First-principles data

DFT-HSE06 predicts that InGaSeS [Pm] has a mixing enthalpy with respect to P21/m InGaS2 and P21/m InGaSe2 of 6.02 meV atom⁻¹.